Simulation summary

Formula & Case & Method & Remark & ΔE of the same dissociation, separated reactants to lowest-energy product found, bonding not necessarily as in the equation [eV] \\
\hline
fluorinated wurtzite ZnO(10-10) at an F density of 11.9 per square nanometre & etch step HF(g) → F (on 3 Zn) + H (on 1 O), with the surface's O-Zn parted (HF splitting its H-F bond, starting over Zn and O), 1.34 nm² supercell & rev-vdW-DF2//r²SCAN+rVV10 & not checked against measurements; other bonds change too; the surface is metastable, as it has a lower form & -0.90 \\